DFT results

formula & symmetry & system & theory & remark & E_vac − E_VBM [eV] \\
\hline
rhombohedral InGaSe2 & R3m & nanosheet, 2L & r²SCAN & doubtful & 6.06 \\
trigonal CdZnTe2 & P3m1 & (11-20) surface, 9.0 Å thin film & PBEsol & - & 5.43 \\
rhombohedral CdHfCl6 & R3 & nanosheet, 3L & LDA & doubtful: the reference from which the result counts may be unsound & 8.14 \\
monoclinic WMoTe4 & Cm & nanosheet, 4L & PBE+D3(BJ) & doubtful & 4.68 \\